{"formula": "Ga₄TeSe₃", "sg": "P2/m, No. 10", "xc": "r²SCAN", "remark": "doubtful: it includes the strain energy of another functional's geometry", "formation energy [eV per atom]": -0.60}
{"formula": "brizziite (NaSbO₃)", "xc": "HSE06@PBE", "theoretical energy gap [eV]": 4.68, "measured": "band gap 3.6 eV (ilmenite)"}